DFT results

Crystal & Case & Theory & Remark & Enthalpy at 298 K relative to the separated reactants [kJ/mol] \\
\hline
the reactant complex of the gas-phase reaction Hf(CH3)2Cp2 + Si(OH)3(Si(OH)3) → Hf(Si(OH)3)(CH3)2Cp + Si(OH)3(cyclo[CHCHCHCHCH]) & singlet; second reactant: a molecular model of an oxygen vacancy, which is an Si-Si bond; surface modeled: silica & ωB97M-V//ωB97X-D3(BJ) & not checked against measurements & -29.4 \\
the reactant complex of the gas-phase abstraction Ru(CH3)Cp(CO)2 + CH3 → Ru(CH2)Cp(CO)2 + CH4 & doublet & PW6B95-D3(BJ)//ωB97X-D3(BJ) & not checked against measurements & -1.9 \\
reactant-side complex (gas-phase protolysis, NbCl$_{4}$F + HF → NbCl$_{3}$F$_{2}$ + HCl) & singlet state & r2SCAN-D4//ωB97X-D3(BJ) & not checked against measurements & -29.3 \\
gas-phase TaH$_{2}$Br$_{3}$···AlH$_{3}$ adduct formed prior to ligand exchange to TaH$_{3}$Br$_{2}$ and AlH$_{2}$Br & singlet state & PW6B95-D3(BJ)//ωB97X-D3(BJ) & not checked against measurements & -144.5 \\